Relaxed structures from a DFT study of an adatom of Ta on free-standing monolayer 2H-MoS2

They can include metastable forms and reference structures, such as a clean host or a free molecule. Learned potentials proposed many of the starting structures, and made any amorphous part.

A slab (Mo36S72Ta, charge +2, net moment 3 μB), relaxed in r2SCAN+rVV10:
109
Lattice="19.0338 0 0 -9.5169 16.4837 0 0 0 19" pbc="T T F"
S 7.931 4.576 7.349
S 6.343 7.327 7.349
S 9.519 7.327 7.349
S 3.159 1.828 7.428
S 6.341 1.827 7.371
S 9.522 1.827 7.371
S 12.704 1.828 7.427
S 1.577 4.567 7.427
S 4.754 4.575 7.37
S 11.109 4.575 7.369
S 14.286 4.567 7.427
S -3.167 7.302 7.409
S -0.004 7.302 7.409
S 3.167 7.324 7.371
S 12.696 7.324 7.371
S -4.758 10.073 7.38
S -1.585 10.065 7.386
S 1.587 10.073 7.38
S 4.757 10.079 7.371
S 7.931 10.079 7.37
S 11.105 10.079 7.371
S -6.362 12.836 7.409
S -3.179 12.825 7.386
S 0.008 12.825 7.386
S 3.191 12.836 7.409
S 6.35 12.834 7.427
S 9.513 12.834 7.427
S -4.78 15.575 7.409
S -1.586 15.568 7.381
S 1.609 15.575 7.409
S -1.585 4.528 7.5
S -7.974 15.593 7.501
S 4.803 15.593 7.501
S -0.02 1.819 7.571
S 15.883 1.819 7.57
S 7.931 15.591 7.57
Mo 6.349 0.003 8.941
Mo 9.514 0.003 8.941
Mo 4.778 2.754 8.944
Mo 7.931 2.751 8.917
Mo 11.085 2.754 8.944
Mo 3.189 5.507 8.944
Mo 6.351 5.497 8.91
Mo 9.512 5.497 8.909
Mo 12.674 5.507 8.944
Mo 1.591 8.243 8.941
Mo 4.763 8.239 8.917
Mo 7.931 8.235 8.91
Mo 11.1 8.239 8.917
Mo 14.271 8.243 8.941
Mo -3.172 10.988 8.938
Mo 0.001 10.988 8.938
Mo 3.174 10.984 8.941
Mo 6.342 10.969 8.944
Mo 9.521 10.968 8.944
Mo 12.689 10.984 8.941
Mo -1.586 13.737 8.939
Mo 3.183 0.005 9.003
Mo 12.68 0.005 9.002
Mo 1.641 2.778 9.024
Mo 14.222 2.778 9.024
Mo 0.01 5.5 9.002
Mo 15.853 5.5 9.002
Mo -1.586 8.242 8.956
Mo -4.758 13.736 8.956
Mo 1.587 13.736 8.956
Mo 4.759 13.725 9.003
Mo 7.931 13.673 9.024
Mo 11.104 13.725 9.003
Mo 0 0 9.129
Mo 15.863 0 9.129
Mo -1.586 2.747 9.129
S 3.258 1.848 10.547
S 6.369 1.84 10.49
S 9.494 1.84 10.49
S 12.605 1.848 10.546
S 1.644 4.643 10.546
S 4.791 4.597 10.488
S 7.932 4.586 10.468
S 11.072 4.597 10.488
S 14.219 4.643 10.546
S 3.192 7.342 10.49
S 6.352 7.322 10.468
S 9.511 7.322 10.468
S 12.671 7.342 10.49
S -3.183 7.358 10.522
S 0.012 7.358 10.522
S 4.754 10.048 10.49
S 7.931 10.037 10.488
S 11.108 10.048 10.49
S -4.758 10.073 10.496
S -1.586 10.082 10.5
S 1.587 10.073 10.496
S 6.318 12.739 10.546
S 9.545 12.739 10.546
S -6.322 12.794 10.522
S -3.164 12.816 10.5
S -0.007 12.816 10.5
S 3.151 12.795 10.522
S -4.724 15.561 10.522
S -1.585 15.568 10.496
S 1.554 15.562 10.522
S -1.586 4.649 10.592
S -7.869 15.532 10.592
S 4.698 15.532 10.592
S 0.201 1.947 10.744
S 15.662 1.947 10.745
S 7.932 15.337 10.744
Ta 17.448 0.916 11.651

A slab (Mo36S72Ta, charge +2, net moment 1 μB), relaxed in r2SCAN+rVV10:
109
Lattice="19.0338 0 0 -9.5169 16.4837 0 0 0 19" pbc="T T F"
S 9.492 1.841 7.429
S 12.669 1.839 7.409
S 15.845 1.842 7.424
S -1.584 4.585 7.442
S 11.08 4.593 7.419
S 14.259 4.593 7.41
S -3.176 7.335 7.417
S 0.014 7.311 7.447
S 12.669 7.344 7.431
S -1.586 10.074 7.431
S 1.601 10.064 7.442
S -0.001 12.819 7.43
S 3.192 12.815 7.445
S 1.576 15.567 7.416
S 4.754 15.563 7.44
S 6.315 1.839 7.498
S 0.027 1.873 7.513
S 1.61 4.545 7.516
S 4.753 4.551 7.509
S 7.913 4.584 7.457
S 3.186 7.309 7.473
S 6.348 7.325 7.476
S 9.504 7.34 7.458
S -4.773 10.088 7.452
S 4.78 10.07 7.473
S 7.953 10.093 7.51
S 11.082 10.096 7.5
S -3.194 12.833 7.472
S 6.385 12.816 7.515
S 7.908 15.524 7.511
S -1.606 15.573 7.45
S 3.165 1.764 7.622
S -6.389 12.857 7.591
S 9.572 12.861 7.623
S -4.811 15.588 7.59
S -7.942 15.575 7.766
Mo 9.521 0.004 8.984
Mo 12.669 0.009 8.973
Mo 15.818 0.039 9.005
Mo 7.933 2.755 9.018
Mo 11.09 2.757 8.972
Mo 14.248 2.763 8.972
Mo 17.392 2.764 9.006
Mo -0.003 5.493 9.022
Mo 6.348 5.496 9.038
Mo 9.512 5.498 9.001
Mo 12.675 5.501 8.973
Mo 15.843 5.507 8.975
Mo -1.586 8.238 8.984
Mo 1.59 8.239 9.009
Mo 4.762 8.239 9.031
Mo 7.932 8.239 9.038
Mo 11.098 8.237 9.02
Mo 14.273 8.236 8.985
Mo -3.163 10.981 9.005
Mo 0.006 10.985 8.987
Mo 3.176 10.987 9.008
Mo -1.575 13.733 9.004
Mo 1.589 13.738 8.983
Mo 4.757 13.74 9.02
Mo 6.378 0.009 9.055
Mo 18.889 0.082 9.071
Mo 4.77 2.748 9.106
Mo 1.6 2.76 9.127
Mo 3.18 5.499 9.058
Mo 6.344 10.98 9.057
Mo 9.522 10.979 9.107
Mo 12.698 10.957 9.057
Mo -4.726 13.718 9.099
Mo 7.925 13.717 9.125
Mo -7.892 13.716 9.265
Mo -6.305 16.461 9.263
S 9.535 1.833 10.547
S 12.665 1.844 10.527
S 11.104 4.578 10.539
S 14.252 4.593 10.528
S -3.176 7.326 10.538
S 12.697 7.31 10.548
S -1.571 10.061 10.546
S 0.018 12.814 10.545
S 1.584 15.572 10.536
S 6.398 1.842 10.618
S 15.795 1.869 10.557
S -1.632 4.612 10.553
S 1.582 4.639 10.623
S 4.778 4.609 10.624
S 7.949 4.583 10.577
S -0.012 7.337 10.56
S 3.168 7.347 10.59
S 6.346 7.325 10.593
S 9.522 7.308 10.578
S -4.723 10.029 10.571
S 7.913 10.042 10.624
S 11.12 10.023 10.62
S 1.581 10.076 10.557
S 4.738 10.066 10.589
S -3.108 12.784 10.594
S 3.156 12.825 10.558
S 6.288 12.795 10.622
S -1.529 15.559 10.569
S 4.705 15.591 10.551
S 3.207 1.879 10.717
S -0.059 1.974 10.697
S -6.235 12.688 10.675
S 9.491 12.769 10.718
S -4.586 15.541 10.674
S 7.773 15.546 10.694
S -7.3 15.209 11.244
Ta -9.213 16.304 11.591

A slab (Mo36S72Ta, charge +2, net moment 3 μB), relaxed in r2SCAN+rVV10:
109
Lattice="19.0338 0 0 -9.5169 16.4837 0 0 0 19" pbc="T T F"
S 3.175 1.832 7.249
S 6.34 1.836 7.218
S 9.514 1.836 7.201
S 12.687 1.836 7.21
S 15.858 1.835 7.231
S -1.589 4.57 7.232
S 1.593 4.564 7.24
S 4.76 4.575 7.222
S 7.929 4.581 7.204
S 11.099 4.582 7.2
S 14.271 4.579 7.211
S -3.175 7.324 7.205
S 0.002 7.313 7.215
S 3.176 7.321 7.213
S 6.347 7.325 7.21
S 9.514 7.328 7.205
S 12.684 7.327 7.202
S -4.764 10.074 7.207
S -1.587 10.07 7.202
S 1.591 10.07 7.206
S 4.764 10.072 7.213
S 7.935 10.075 7.223
S 11.096 10.076 7.221
S -6.358 12.825 7.236
S -3.181 12.825 7.211
S 0.001 12.821 7.202
S 3.183 12.823 7.213
S 6.359 12.82 7.239
S -4.768 15.577 7.233
S -1.59 15.572 7.205
S 1.586 15.571 7.203
S 4.762 15.574 7.229
S 0.004 1.83 7.278
S 9.519 12.82 7.252
S -7.933 15.569 7.287
S 7.932 15.564 7.275
Mo 3.193 0.008 8.821
Mo 6.353 0.004 8.775
Mo 9.516 0.004 8.759
Mo 12.677 0.005 8.77
Mo 15.836 0.023 8.806
Mo 1.616 2.749 8.819
Mo 4.77 2.753 8.793
Mo 7.934 2.752 8.765
Mo 11.097 2.752 8.76
Mo 14.262 2.755 8.78
Mo 17.416 2.754 8.809
Mo 0 5.49 8.785
Mo 3.181 5.5 8.781
Mo 6.35 5.496 8.769
Mo 9.516 5.495 8.76
Mo 12.682 5.497 8.761
Mo 15.851 5.501 8.772
Mo -1.588 8.24 8.762
Mo 1.588 8.24 8.767
Mo 4.761 8.24 8.768
Mo 7.932 8.237 8.77
Mo 11.101 8.237 8.766
Mo 14.272 8.24 8.761
Mo -3.173 10.987 8.762
Mo 0.001 10.988 8.758
Mo 3.174 10.987 8.766
Mo 6.344 10.979 8.782
Mo 9.517 10.978 8.796
Mo 12.69 10.98 8.778
Mo -4.758 13.736 8.784
Mo -1.585 13.737 8.761
Mo 1.586 13.738 8.761
Mo 4.76 13.738 8.783
Mo 7.941 13.71 8.82
Mo 11.108 13.717 8.825
Mo -9.516 16.48 8.817
S 6.368 1.836 10.334
S 9.518 1.834 10.318
S 12.666 1.838 10.326
S -1.606 4.609 10.341
S 1.601 4.607 10.348
S 4.774 4.594 10.338
S 7.938 4.581 10.322
S 11.097 4.582 10.318
S 14.258 4.594 10.327
S -3.178 7.336 10.322
S -0.001 7.334 10.327
S 3.176 7.336 10.329
S 6.347 7.324 10.327
S 9.518 7.319 10.323
S 12.688 7.324 10.32
S -4.75 10.063 10.323
S -1.584 10.073 10.316
S 1.584 10.074 10.319
S 4.75 10.064 10.329
S 7.924 10.052 10.339
S 11.111 10.052 10.336
S -3.161 12.814 10.324
S 0.001 12.819 10.315
S 3.163 12.817 10.325
S 6.324 12.793 10.348
S -4.716 15.562 10.348
S -1.574 15.566 10.321
S 1.574 15.567 10.32
S 4.72 15.569 10.34
S 3.209 1.845 10.369
S -0.015 1.866 10.374
S 15.822 1.852 10.356
S -6.316 12.787 10.35
S 9.521 12.785 10.371
S 7.887 15.563 10.368
S -7.819 15.508 10.475
Ta 9.517 16.473 11.8

A slab (Mo36S72Ta, net moment 1 μB), relaxed in r2SCAN+rVV10:
109
Lattice="19.0338 0 0 -9.5169 16.4837 0 0 0 19" pbc="T T F"
S 0 2.029 7.591
S 6.356 1.861 7.707
S 9.517 1.865 7.691
S 12.679 1.861 7.708
S -1.61 4.582 7.75
S 1.61 4.582 7.749
S 7.939 4.63 7.743
S 11.095 4.63 7.744
S 0 7.3 7.75
S -1.591 10.038 7.736
S 1.591 10.038 7.736
S -3.166 12.785 7.728
S 0 12.78 7.694
S 3.166 12.785 7.728
S -1.568 15.551 7.67
S 1.569 15.551 7.67
S 3.209 1.791 7.764
S 15.825 1.791 7.765
S 4.772 4.597 7.755
S 14.262 4.597 7.755
S -3.187 7.319 7.763
S 3.187 7.319 7.763
S 6.372 7.368 7.794
S 9.517 7.389 7.812
S 12.662 7.368 7.794
S -4.777 10.065 7.789
S 4.777 10.065 7.789
S -6.341 12.808 7.845
S 6.341 12.808 7.845
S -7.761 15.46 7.785
S 7.762 15.46 7.786
S -4.721 15.55 7.763
S 4.721 15.55 7.764
S 7.983 10.146 7.88
S 11.051 10.146 7.88
S 9.517 12.94 8.039
Mo 0.001 0.03 8.857
Mo 6.415 0.008 9.246
Mo 9.517 0.003 9.225
Mo 12.619 0.008 9.246
Mo 1.618 2.727 9.273
Mo 17.416 2.727 9.274
Mo 4.784 2.753 9.296
Mo 7.942 2.769 9.265
Mo 11.092 2.769 9.265
Mo 14.25 2.753 9.297
Mo 0 5.47 9.303
Mo 3.18 5.491 9.315
Mo 6.356 5.511 9.318
Mo 9.517 5.521 9.323
Mo 12.678 5.511 9.319
Mo 15.854 5.491 9.316
Mo -4.753 8.234 9.339
Mo -1.584 8.22 9.307
Mo 1.584 8.22 9.307
Mo 4.753 8.234 9.339
Mo -3.149 10.97 9.307
Mo 0 10.965 9.277
Mo 3.149 10.969 9.308
Mo -4.684 13.708 9.333
Mo -1.563 13.72 9.25
Mo 1.563 13.72 9.25
Mo 4.684 13.708 9.334
Mo 7.936 8.272 9.388
Mo 11.098 8.272 9.388
Mo -6.319 10.978 9.39
Mo 6.319 10.978 9.39
Mo -6.243 16.464 9.382
Mo 6.244 16.464 9.382
Mo 9.517 11.057 9.492
Mo -7.755 13.77 9.541
Mo 7.754 13.769 9.541
S 0 1.607 10.709
S 6.386 1.834 10.823
S 9.517 1.827 10.803
S 12.647 1.834 10.824
S -1.587 4.539 10.849
S 1.588 4.538 10.849
S 0 12.809 10.815
S -4.562 15.576 10.848
S -1.537 15.564 10.796
S 1.537 15.564 10.797
S 4.562 15.576 10.848
S 3.209 1.852 10.865
S 15.825 1.852 10.865
S 4.773 4.575 10.864
S 7.938 4.573 10.858
S 11.096 4.573 10.858
S 14.261 4.575 10.865
S -3.158 7.309 10.88
S 0 7.297 10.863
S 3.158 7.309 10.879
S 6.334 7.319 10.903
S 9.517 7.321 10.923
S 12.7 7.319 10.903
S -4.702 10.048 10.902
S 4.702 10.048 10.902
S -1.563 10.054 10.855
S 1.563 10.054 10.855
S -3.087 12.803 10.857
S 3.087 12.803 10.858
S 7.906 10.084 10.979
S 11.128 10.085 10.979
S -6.174 12.747 10.975
S 6.174 12.747 10.975
S 9.517 12.99 11.1
Ta 9.517 15.625 11.088
S -7.236 15.381 11.409
S 7.237 15.381 11.409

A slab (Mo36S72Ta, net moment 1 μB), relaxed in r2SCAN+rVV10:
109
Lattice="19.0338 0 0 -9.5169 16.4837 0 0 0 19" pbc="T T F"
S 6.12 12.69 7.556
S 9.508 1.831 7.718
S 12.693 1.827 7.721
S -1.575 4.562 7.739
S 1.588 4.557 7.748
S 4.756 4.556 7.74
S 7.927 4.571 7.718
S 11.099 4.576 7.705
S 14.284 4.58 7.704
S -3.17 7.327 7.706
S -0.003 7.314 7.708
S 3.163 7.3 7.708
S 6.355 7.32 7.72
S 9.515 7.331 7.721
S 12.695 7.332 7.705
S 4.728 10.019 7.689
S -4.767 10.091 7.739
S -1.598 10.076 7.708
S 1.566 10.061 7.692
S -3.189 12.833 7.748
S -0.027 12.825 7.708
S 3.111 12.821 7.689
S -1.607 15.577 7.74
S 1.586 15.58 7.72
S 3.164 1.79 7.813
S 6.33 1.823 7.754
S 15.882 1.815 7.801
S 7.996 10.093 7.765
S 11.1 10.099 7.802
S -4.798 15.581 7.813
S 4.809 15.614 7.765
S 0.018 1.794 7.854
S 9.629 12.816 7.856
S -6.368 12.855 7.855
S 7.983 15.667 7.855
S -7.975 15.542 7.974
Mo 7.755 13.636 8.981
Mo 6.307 10.938 9.232
Mo 3.148 10.975 9.243
Mo 4.696 13.729 9.231
Mo 6.349 0.004 9.324
Mo 9.516 0.005 9.279
Mo 12.688 0.004 9.288
Mo 4.765 2.748 9.324
Mo 7.933 2.748 9.285
Mo 11.1 2.749 9.268
Mo -1.58 2.784 9.349
Mo 14.259 2.774 9.283
Mo -3.17 5.504 9.27
Mo 0.001 5.505 9.288
Mo 3.174 5.495 9.287
Mo 6.348 5.49 9.279
Mo 9.517 5.491 9.268
Mo 12.692 5.496 9.256
Mo -4.749 8.239 9.27
Mo -1.584 8.243 9.262
Mo 1.58 8.237 9.258
Mo 4.742 8.216 9.263
Mo 7.934 8.238 9.289
Mo 11.118 8.214 9.283
Mo -6.309 10.975 9.349
Mo -3.162 10.985 9.288
Mo -0.007 10.986 9.258
Mo -1.585 13.737 9.287
Mo 1.556 13.735 9.263
Mo 3.18 0.004 9.428
Mo 15.88 0.037 9.417
Mo 1.606 2.774 9.352
Mo 9.559 10.986 9.417
Mo -4.725 13.739 9.352
Mo -0.001 0.062 9.523
Mo -7.877 13.704 9.523
S 6.277 12.781 10.741
S 9.524 1.836 10.833
S 12.674 1.841 10.834
S 7.939 4.582 10.833
S 11.107 4.581 10.816
S 14.265 4.607 10.825
S -3.164 7.33 10.823
S 0 7.344 10.826
S 3.161 7.33 10.828
S 6.337 7.321 10.829
S 9.518 7.307 10.834
S 12.709 7.302 10.825
S 4.727 10.045 10.8
S -1.571 10.064 10.826
S 1.579 10.069 10.811
S -0.002 12.808 10.828
S 3.132 12.807 10.8
S 1.578 15.563 10.829
S 6.369 1.845 10.867
S 3.201 1.877 10.926
S 15.801 1.941 10.884
S 0.039 1.979 10.949
S -1.594 4.635 10.862
S 1.595 4.631 10.867
S 4.769 4.599 10.851
S -4.713 10.038 10.862
S 11.168 9.966 10.885
S 7.892 10.055 10.855
S -6.197 12.781 10.949
S -3.122 12.801 10.867
S 4.724 15.543 10.855
S -4.705 15.569 10.926
S -1.563 15.567 10.851
S -7.896 15.588 11.047
Ta 8.287 13.942 11.3
S 10.042 12.476 11.444
S 7.896 16.196 11.444

A slab (Mo36S72Ta, net moment 5 μB), relaxed in r2SCAN+rVV10:
109
Lattice="19.0338 0 0 -9.5169 16.4837 0 0 0 19" pbc="T T F"
S 0 1.825 7.207
S 3.171 1.829 7.196
S 6.344 1.831 7.188
S 9.518 1.831 7.188
S 12.691 1.829 7.197
S 15.861 1.824 7.208
S -1.586 4.572 7.197
S 1.585 4.578 7.192
S 4.758 4.579 7.189
S 7.931 4.579 7.188
S 11.104 4.579 7.19
S 14.276 4.578 7.193
S -3.173 7.326 7.191
S 0 7.326 7.191
S 3.173 7.327 7.192
S 6.346 7.328 7.196
S 9.516 7.328 7.196
S 12.689 7.327 7.192
S -4.764 10.077 7.197
S -1.586 10.074 7.191
S 1.592 10.076 7.197
S 4.764 10.076 7.207
S 7.931 10.073 7.214
S 11.097 10.077 7.207
S -6.351 12.824 7.207
S -3.173 12.82 7.192
S 0.001 12.82 7.192
S 3.178 12.824 7.207
S -7.931 15.568 7.214
S -4.761 15.568 7.196
S -1.586 15.567 7.189
S 1.589 15.568 7.197
S 4.759 15.568 7.216
S 6.355 12.826 7.257
S 9.506 12.827 7.258
S 7.931 15.556 7.258
Mo 6.347 0.001 8.746
Mo 9.515 0.001 8.746
Mo 4.761 2.749 8.746
Mo 7.931 2.747 8.743
Mo 11.101 2.749 8.747
Mo -3.172 5.496 8.749
Mo 0 5.496 8.748
Mo 3.172 5.495 8.746
Mo 6.344 5.492 8.746
Mo 9.518 5.492 8.746
Mo 12.689 5.495 8.747
Mo -4.758 8.241 8.749
Mo -1.586 8.242 8.746
Mo 1.585 8.241 8.748
Mo -3.171 10.989 8.748
Mo -0.001 10.989 8.748
Mo -1.586 13.736 8.746
Mo 0.021 0.008 8.776
Mo 3.18 0.004 8.76
Mo 12.682 0.004 8.761
Mo 15.842 0.008 8.778
Mo -1.586 2.747 8.763
Mo 1.59 2.753 8.754
Mo 14.272 2.753 8.755
Mo 4.755 8.236 8.753
Mo 7.931 8.233 8.76
Mo 11.106 8.236 8.754
Mo -6.345 10.989 8.762
Mo 3.172 10.989 8.762
Mo 6.348 10.967 8.776
Mo 9.513 10.968 8.777
Mo -4.752 13.736 8.754
Mo 1.58 13.736 8.754
Mo 4.741 13.749 8.777
Mo 7.931 13.737 8.807
Mo -7.914 13.75 8.776
S 3.181 1.84 10.308
S 6.347 1.833 10.3
S 9.514 1.833 10.3
S 12.681 1.84 10.31
S 0.011 1.853 10.321
S 15.852 1.853 10.322
S -1.586 4.586 10.308
S 1.588 4.586 10.305
S 4.759 4.578 10.301
S 7.931 4.575 10.3
S 11.103 4.578 10.302
S 14.274 4.586 10.306
S -3.171 7.327 10.304
S -0.001 7.327 10.303
S 3.167 7.321 10.305
S 6.341 7.314 10.309
S 9.521 7.314 10.309
S 12.694 7.321 10.306
S 7.93 10.047 10.335
S -4.753 10.07 10.308
S -1.586 10.072 10.303
S 1.58 10.07 10.307
S 4.744 10.053 10.32
S 11.117 10.054 10.321
S -6.321 12.819 10.321
S -3.166 12.819 10.305
S -0.007 12.819 10.305
S 3.148 12.818 10.321
S -7.908 15.581 10.335
S -4.746 15.571 10.308
S -1.586 15.569 10.302
S 1.574 15.57 10.309
S 4.736 15.58 10.336
S 6.28 12.782 10.429
S 9.586 12.781 10.435
S 7.932 15.645 10.432
Ta 7.934 13.735 11.812

A slab (Mo36S72Ta, net moment 1 μB), relaxed in r2SCAN+rVV10:
109
Lattice="19.0338 0 0 -9.5169 16.4837 0 0 0 19" pbc="T T F"
S 9.497 1.837 7.438
S 12.678 1.841 7.42
S 15.87 1.855 7.433
S 11.087 4.592 7.443
S 14.275 4.596 7.424
S -3.171 7.335 7.446
S -0.015 12.814 7.437
S 3.163 12.805 7.447
S 1.569 15.568 7.426
S 4.737 15.576 7.418
S 0.023 1.817 7.51
S 3.166 1.804 7.522
S 6.327 1.83 7.478
S -1.571 4.578 7.454
S 1.597 4.57 7.484
S 4.759 4.576 7.49
S 7.919 4.587 7.473
S 0.011 7.325 7.458
S 3.187 7.325 7.487
S 6.36 7.342 7.517
S 9.499 7.344 7.505
S 12.682 7.341 7.461
S -4.778 10.089 7.489
S -1.59 10.074 7.453
S 1.599 10.068 7.463
S 4.787 10.066 7.519
S -3.194 12.823 7.474
S 6.32 12.765 7.511
S -4.788 15.57 7.519
S -1.61 15.57 7.454
S 7.966 15.619 7.504
S 7.973 10.105 7.618
S 11.069 10.104 7.587
S -6.399 12.84 7.601
S -7.941 15.512 7.628
S 9.484 12.84 7.783
Mo 6.346 0.002 9.039
Mo 9.509 0.003 8.991
Mo 12.673 0.009 8.98
Mo 15.805 0.023 8.974
Mo 7.928 2.746 9.017
Mo 11.096 2.75 8.985
Mo -1.586 2.759 9.022
Mo 14.265 2.766 8.974
Mo -3.172 5.498 8.994
Mo 0.001 5.5 9.021
Mo 3.173 5.495 9.043
Mo 6.344 5.49 9.048
Mo 9.515 5.487 9.028
Mo 12.692 5.491 8.995
Mo -4.749 8.236 9.019
Mo -1.582 8.241 9.006
Mo 1.585 8.242 9.025
Mo -3.163 10.984 9.026
Mo 0 10.989 9.004
Mo 3.169 10.987 9.033
Mo -1.583 13.735 9.008
Mo 1.567 13.737 8.986
Mo 4.725 13.779 8.981
Mo 0.021 0.042 9.126
Mo 3.18 0 9.117
Mo 4.76 2.748 9.051
Mo 1.59 2.759 9.063
Mo 4.754 8.233 9.066
Mo 7.935 8.229 9.106
Mo 11.116 8.209 9.059
Mo -6.317 10.97 9.11
Mo 6.332 10.952 9.131
Mo -4.732 13.738 9.074
Mo 7.755 13.841 9.07
Mo 9.547 10.944 9.24
Mo -7.896 13.733 9.254
S 12.682 1.839 10.531
S 15.822 1.851 10.541
S 14.276 4.576 10.544
S 3.149 12.85 10.55
S 1.578 15.573 10.538
S 6.361 1.834 10.591
S 9.527 1.827 10.552
S -0.007 1.904 10.629
S 3.184 1.862 10.632
S -1.6 4.593 10.567
S 1.579 4.603 10.599
S 4.758 4.579 10.603
S 7.939 4.562 10.586
S 11.115 4.561 10.556
S -3.161 7.315 10.561
S -0.007 7.331 10.575
S 3.152 7.321 10.601
S 6.33 7.297 10.628
S 9.536 7.279 10.621
S 12.723 7.284 10.579
S -4.704 10.038 10.609
S 4.704 10.045 10.634
S -1.571 10.067 10.567
S 1.572 10.079 10.576
S -3.124 12.81 10.591
S 0.004 12.822 10.557
S -4.715 15.574 10.634
S -1.566 15.567 10.567
S 4.72 15.597 10.565
S 11.198 9.944 10.674
S 7.911 10.019 10.711
S -6.204 12.796 10.684
S -7.91 15.615 10.722
S 7.898 15.748 10.739
S 6.218 12.764 10.762
S 10.076 12.453 11.235
Ta 8.2 13.619 11.582

A slab (Mo36S72Ta, net moment 3 μB), relaxed in r2SCAN+rVV10:
109
Lattice="19.0338 0 0 -9.5169 16.4837 0 0 0 19" pbc="T T F"
S 9.506 1.838 7.333
S 12.684 1.836 7.33
S 15.865 1.847 7.348
S 11.093 4.589 7.339
S 14.276 4.59 7.33
S -3.17 7.329 7.339
S 0.008 7.321 7.347
S 12.685 7.337 7.35
S -1.587 10.07 7.339
S -3.184 12.819 7.35
S -0.009 12.815 7.33
S 3.161 12.81 7.348
S -1.6 15.571 7.339
S 1.58 15.57 7.33
S 4.756 15.569 7.35
S 0.017 1.813 7.398
S 3.168 1.816 7.39
S 6.334 1.834 7.357
S -1.575 4.574 7.35
S 1.594 4.571 7.367
S 4.759 4.578 7.368
S 7.923 4.587 7.357
S 3.182 7.323 7.367
S 6.355 7.337 7.39
S 9.504 7.342 7.384
S -4.773 10.082 7.369
S 1.596 10.066 7.35
S 4.783 10.068 7.398
S 11.083 10.098 7.437
S -6.376 12.826 7.437
S 6.319 12.782 7.41
S -4.779 15.571 7.384
S 7.951 15.609 7.41
S 7.963 10.095 7.466
S -7.933 15.53 7.466
S 9.459 12.854 7.641
Mo 6.348 0.003 8.914
Mo 9.511 0.003 8.886
Mo 12.676 0.008 8.892
Mo 15.835 0.036 8.919
Mo 4.761 2.749 8.927
Mo 7.929 2.748 8.903
Mo -1.588 2.757 8.921
Mo 1.593 2.758 8.941
Mo 11.098 2.75 8.886
Mo 14.265 2.765 8.888
Mo -3.17 5.497 8.894
Mo 0.002 5.497 8.91
Mo 3.173 5.494 8.923
Mo 6.345 5.491 8.927
Mo 9.516 5.49 8.914
Mo 12.691 5.494 8.892
Mo -4.749 8.236 8.906
Mo -1.582 8.239 8.897
Mo 1.585 8.239 8.91
Mo 4.752 8.23 8.941
Mo 11.117 8.221 8.937
Mo -3.163 10.984 8.906
Mo -0.001 10.986 8.894
Mo 3.163 10.985 8.921
Mo -4.734 13.735 8.937
Mo -1.585 13.735 8.892
Mo 1.566 13.737 8.888
Mo 4.714 13.741 8.919
Mo 0.023 0.016 8.992
Mo 3.182 0.005 8.974
Mo 7.931 8.231 8.973
Mo -6.324 10.977 8.972
Mo 6.342 10.961 8.992
Mo 7.749 13.841 8.983
Mo 9.546 10.939 9.073
Mo -7.873 13.737 9.073
S 9.52 1.83 10.446
S 12.678 1.841 10.442
S 14.273 4.586 10.447
S -0.007 12.819 10.447
S 1.572 15.573 10.442
S 6.357 1.833 10.47
S 0.001 1.881 10.505
S 3.187 1.854 10.503
S 15.83 1.873 10.463
S -1.592 4.593 10.464
S 1.584 4.596 10.483
S 4.759 4.578 10.481
S 7.936 4.567 10.47
S 11.11 4.569 10.451
S -3.162 7.32 10.455
S -0.005 7.329 10.462
S 3.156 7.319 10.482
S 6.332 7.302 10.503
S 9.532 7.293 10.496
S 12.715 7.298 10.467
S -4.717 10.049 10.484
S 4.716 10.047 10.505
S 11.176 9.977 10.544
S -1.576 10.067 10.455
S 1.57 10.071 10.464
S -6.225 12.805 10.544
S -3.136 12.812 10.467
S 3.12 12.827 10.463
S -4.722 15.571 10.496
S -1.574 15.566 10.451
S 4.722 15.589 10.466
S 7.919 10.03 10.572
S 6.208 12.779 10.589
S -7.899 15.6 10.572
S 7.898 15.707 10.589
S 9.979 12.554 10.979
Ta 8.133 13.62 11.67
